Simulation summary

At the r2SCAN meta-GGA level, BiTaO4 (P2/c) shows a formation enthalpy of -2.43 eV/atom. At the MS-B86bl level, zinc-blende TiC (F-43m) shows a formation enthalpy of -0.19 eV/atom. As measured, TiC (Fm-3m) has a formation enthalpy of -44.1 kcal/mol (298 K). At the r2SCAN meta-GGA level, Sc3RuGa3Ge2 (P-62m) shows a formation enthalpy of -0.78 eV/atom. According to DFT (PBEsol), ordered Hf0.5Zr0.5IrCoTl (P-4m2) has a formation enthalpy of -0.18 eV/atom. According to SCAN, Zn2SnTe3 (P-3m1) (remark: doubtful: it includes the strain energy of another functional's geometry) has a formation enthalpy of -0.17 eV/atom. At the DFT (PBEsol) level, Pt2Rh3Al5 (P4/mmm) shows a formation enthalpy of -1.02 eV/atom. At the BEEF-vdW level, LaAgGe2Al (I-4m2) shows a formation enthalpy of -0.41 eV/atom. According to MACE-MPA-0 (machine-learned potential), NiCo6In (P4/mmm) has a formation enthalpy of 0.12 eV/atom. At the HSE06 hybrid DFT level, Ag2CuInS4 (Ama2) (remark: doubtful: it includes the strain energy of another functional's geometry) shows a formation enthalpy of -0.18 eV/atom. At the SCAN level, LaLuAl2O6 (P4/mmm) (remark: doubtful: it includes the strain energy of another functional's geometry) shows a formation enthalpy of -3.60 eV/atom. At the MACE-MPA-0 (machine-learned potential) level, Y2Ta2Rh3 (R-3m) shows a formation enthalpy of -0.44 eV/atom. According to DFT (PBEsol), Cu2ZnGaTe4 (I-4) has a formation enthalpy of -0.22 eV/atom. At the DFT (PBEsol) level, Sn4TiSSe9 (P3m1) (remark: doubtful: it includes the strain energy of another functional's geometry) shows a formation enthalpy of -0.45 eV/atom. According to mBEEF, BeZn2Te2Se (Cm) (remark: doubtful: it includes the strain energy of another functional's geometry) has a formation enthalpy of -0.53 eV/atom. According to r2SCAN meta-GGA, a sheet of Sn2NbS6 has a formation enthalpy of -0.68 eV/atom. At the AM05 level, TiPd2In (P4/mmm) (remark: doubtful: it includes the strain energy of another functional's geometry) shows a formation enthalpy of -0.58 eV/atom.